When LiGeNbO5 [Pnma] is calculated with DFT-r2SCAN, the elastic stiffness constant C11 is 159 GPa, the elastic stiffness constant C12 is 67.0 GPa, the elastic stiffness constant C13 is 63.9 GPa, the elastic stiffness constant C22 is 249 GPa, the elastic stiffness constant C23 is 82.8 GPa and the elastic stiffness constant C33 is 140 GPa.